Calculated properties

crystal & case & functional & remark & result \\
\hline
a-HfO2 (F coverage: 6.7 nm⁻²) & reaction BuSH → SBu* + H* (by S-H scission; BuSH = butanethiol), 1.19 nm² cell & r2SCAN+rVV10 & one patch of a glass that a learned potential made; the slab has a lower form & Bader charge of the reacting Hf atom at the transition state 2.68 e; Bader charge of the reacting O atom at the transition state -1.34 e; Bader charge of the reacting S atom at the transition state -0.56 e; Bader charge of the reacting H atom at the transition state 0.46 e \\
bare Ru(0001) & reaction HfCp2Cl2 → Hf(C5H5)2Cl* + Cl* (HfCp2Cl2 = dichlorobis(cyclopentadienyl)hafnium) at a full inhibitor layer of aniline (bound by aniline → C6H6N* + ½ H2; 1.9 per nm²), less one molecule per cell,, 1.57 nm² cell & r2SCAN+rVV10 & an unconfirmed saddle & Bader charge of the reacting Hf atom at the transition state 2.05 e; Bader charge of the reacting Cl atom at the transition state -0.63 e \\